DFT results

| Compound | Symmetry | Case | Functional | Remark | Result |
|---|---|---|---|---|---|
| hexagonal Mo3Ru2Ni (11-20) | P-6m2 | 8.2 Å film | MACE-MPA-0 (machine-learned potential) | - | specific surface energy 2.68 J m⁻² |
| rhombohedral Sc4RhPd2In | R-3m | Zn_Pd center, 1 in 8 | r2SCAN+SOC | - | density of states N(E) averaged over approximately EF ± 0.4 eV 0.591 states/eV per atom |
| A15 Ti3Ir | Pm-3n | Au substituting for Ir, 1 in 8 | N12 | - | energy of substitution 0.97 eV |
| RbGdSe2 | R-3m | - | GGA-PBEsol | - | magnetic moment per atom 1.75 μB per atom |
| monoclinic Hf2ZrSe6 | C2/m | free-standing 2D crystal, 2 layers | r2SCAN+D3(BJ) | - | E_vac − E_CBM 5.07 eV |
| Sr2NiCuSb2 | P-6m2 | - | r2SCAN meta-GGA | doubtful | density of states N(E) averaged over approximately EF ± 0.4 eV 0.414 states/eV per atom |
| YCo3Ga2 | P6/mmm | La substituting for Y (6-fold site), 1 in 6 | r2SCAN meta-GGA | - | unit-cell edge length a 8.807 Å; c lattice constant 4.012 Å; average bond length at the dopant site (6 nearest neighbors) 2.869 Å; relative change in volume per atom 0.929 % |
| Y3CuAl3 | P-1 | Ga substituting for Al (next to 2 Al), 1 in 12 | PET-OMAD-S (machine-learned potential) | - | energy of substitution -0.63 eV |